First-principles data

With r2SCAN-D4//ωB97X-D3(BJ), we obtain for the gas-phase dissociative electron attachment e⁻ + SOCl2 → SOCl⁻ + Cl (remark: not checked against measurements; a ground state's spin is unsure) an E_th (thermochemical, 0 K) of 0.45 eV.